First-principles data

| formula | space group | case | method | 4-phonon to total scattering rate ratio for heat-carrying modes (phonon BTE, r2SCAN, 300 K) [%] | Λ50 at 300 K (phonon BTE, r2SCAN) [nm] |
|---|---|---|---|---|---|
| BaLa5Te8 | I-4 | temperature: 300 | r2SCAN+rVV10 | 8.0 | 10.4 |
| monoclinic CuHgGaTe₃ | Cm | temperature: 300 | r2SCAN+rVV10 | 24.7 | 77.1 |